compound; system; functional; remark; NQCC C_Q for ¹⁷O [MHz]
amorphous InGaZnO4 of low density (4.75 g/cm³); "O atom (bonded to 2 Ga and 1 Zn; 2.79 Å from the defect) at an O vacancy holding one H (charge -1; as H on metal; the missing O was bonded to 1 In, 1 Ga and 1 Zn; nearest metals Zn at 1.6 Å, Ga at 2.0 Å, In at 2.5 Å, Ga at 3.2 Å and Zn at 3.7 Å)"; HSE06 on r2SCAN geometries; "such values missed their lab check; a learned potential made the glass; metals trap two of the electrons, and in HSE06 such forms are almost never as stable as charge +1"; 5.07